Computed values

r²SCAN on HSE06 geometries predicts that a zinc atom occupying a gallium lattice site next to the phosphorus vacancy in cubic GaP (charge +1, spin 1/2, about C3v symmetry, nucleus: P with 4 Ga at 2.32 to 2.39 Å, 2.32 Å from the atom with the most spin, mean of 3 alike) (remark: this charge is never the stable one; the isotropic part lacks core polarization) has an isotropic ³¹P hyperfine coupling constant of 15.0 MHz and a b(³¹P) (A∥ = a + 2b) of 8.21 MHz.